Simulation summary

Task: estimate the r2SCAN meta-GGA result for Cs2PdCd6 (P-3m1).
Answer: density 5.36 g/cm³, energy above competing phases 64 meV/atom, cohesive energy 1.43 eV/atom and states at Fermi level 0.58 per eV per atom

Task: estimate the r2SCAN meta-GGA result for fluorite-type lead fluoride.
Answer: density 7.84 g/cm³, energy above competing phases -196 meV/atom and cohesive energy 4.08 eV/atom
In the lab, it shows a density of 7.68 g/cm³ (cubic). In the lab, PbF2 (phase not stated) shows a cohesive energy of 244.2 kcal/mol, or 3.53 eV per atom (experimental atomization energy per formula unit).